Simulation summary

MgMoRh2 [No. 123] was studied in r2SCAN, where its number of electrons in occupied 4d states per Mo atom equals 5.1, its occupied Mo 4d band center relative to the Fermi level equals -2.79 eV, its number of electrons in occupied 4d states per Rh atom equals 8.4 and its occupied Rh 4d band center relative to the Fermi level equals -2.72 eV.
Within r2SCAN+rVV10, PdSnBi [F-43m] is found to have a number of electrons in occupied 4d states per Pd atom of 9.3, an occupied Pd 4d band center relative to the Fermi level of -3.40 eV, a number of electrons in occupied 5s states per Sn atom of 1.6, an occupied Sn 5s band center relative to the Fermi level of -6.95 eV, a number of electrons in occupied 5p states per Sn atom of 2.4 and an occupied Sn 5p band center relative to the Fermi level of -3.11 eV.
Within r2SCAN+U, Sr4Bi4Mn2Nb4O23 [No. 12] is found to have a number of electrons in occupied 6s states per Bi atom of 1.8, a DOS-weighted average of E − E_VBM over occupied Bi 6s states of -9.19 eV, a number of electrons in occupied 6p states per Bi atom of 1.3, a DOS-weighted average of E − E_VBM over occupied Bi 6p states of -4.37 eV, a number of electrons in occupied 3d states per Mn atom of 5.0 and a DOS-weighted average of E − E_VBM over occupied Mn 3d states of -3.47 eV.
AgNbMoO6 [P-31c] was studied in r2SCAN, where its number of electrons in occupied 2p states per O atom equals 4.8 and its DOS-weighted average of E − E_VBM over occupied O 2p states equals -3.82 eV.
Within r2SCAN, V3SnC [Cmcm] is found to have a number of electrons in occupied 3d states per V atom of 3.9, an occupied V 3d band center relative to the Fermi level of -2.09 eV, a number of electrons in occupied 5s states per Sn atom of 1.4, an occupied Sn 5s band center relative to the Fermi level of -8.31 eV, a number of electrons in occupied 5p states per Sn atom of 3.1 and an occupied Sn 5p band center relative to the Fermi level of -3.39 eV.
Sc3InAl [No. 63] was studied in r2SCAN, where its number of electrons in occupied 3d states per Sc atom equals 1.9, its occupied Sc 3d band center relative to the Fermi level equals -1.26 eV, its number of electrons in occupied 5s states per In atom equals 1.2, its occupied In 5s band center relative to the Fermi level equals -6.08 eV, its number of electrons in occupied 5p states per In atom equals 2.5 and its occupied In 5p band center relative to the Fermi level equals -2.59 eV.
Ca6InGa [No. 139] was studied in r2SCAN, where its number of electrons in occupied 5s states per In atom equals 1.7, its occupied In 5s band center relative to the Fermi level equals -5.24 eV, its number of electrons in occupied 5p states per In atom equals 3.1, its occupied In 5p band center relative to the Fermi level equals -1.41 eV, its number of electrons in occupied 4s states per Ga atom equals 1.7 and its occupied Ga 4s band center relative to the Fermi level equals -5.67 eV.
Hf3MnRu4 [P4/mmm] was studied in r2SCAN, where its number of electrons in occupied 5d states per Hf atom equals 2.9, its occupied Hf 5d band center relative to the Fermi level equals -2.75 eV, its number of electrons in occupied 3d states per Mn atom equals 5.5, its occupied Mn 3d band center relative to the Fermi level equals -2.74 eV, its number of electrons in occupied 4d states per Ru atom equals 7.4 and its occupied Ru 4d band center relative to the Fermi level equals -2.40 eV.